First-principles data

When an unsupported 5-cation-layer ZrO2 (011) slab cleaved from the centrosymmetric orthorhombic Pbcn phase (orientation given in the axes of a 5.0 × 5.6 × 5.2 Å cell, both faces clean) is calculated with one-shot HSE06 on r2SCAN+rVV10 orbitals and geometries (remark: this method missed its lab check; the Pbcn crystal isn't quite a minimum; it may have no barrier to the lower form; only metastable; the k-mesh can miss a band edge), the mean bulk-based ionization potential (IP) of the top and bottom surfaces is 7.40 eV.

When an unsupported 8-cation-layer HfO2 (110) slab cleaved from the monoclinic P21/c phase (1 H2O adsorbed on each surface per 38 Å² cell) is calculated with r2SCAN+rVV10 (remark: not checked against measurements; sensitive to the arrangement of H; the k-mesh can miss a band edge), the IP (average of both sides) is 6.81 eV, the mean electron affinity of the two faces is 2.23 eV and the calculated VBM–CBM gap (counting any surface states) is 4.59 eV.

We ran one-shot HSE06 on r2SCAN+rVV10 orbitals and geometries on an unsupported 3-cation-layer Hf0.5Zr0.5O2 (011) slab cleaved from the monoclinic P21/c phase (clean surfaces, Hf and Zr occupying alternate lattice planes) (remark: this method missed its lab check; the k-mesh can miss a band edge) and found that its IE from the bulk valence band edge (higher-E_vac face) is 7.92 eV and its depth of the bulk valence band maximum below the lower of the two surface vacuum levels is 7.17 eV.